{"formula": "hcp Sn", "sg": "P63/mmc", "xc": "DFT-r2SCAN", "mean density of states in a window of roughly ±0.2 eV centred on E_F [states/eV per atom]": 0.495}